With r²SCAN, we obtain for orthorhombic Au2AgCa3PSb2 (space group Amm2, no. 38) (remark: doubtful: the cell and its end members may not have kept one structure) an energy of mixing from Ca3Ag3PSb2 and Ca3Au3PSb2 in the P-62m structure of -1.793 meV/atom.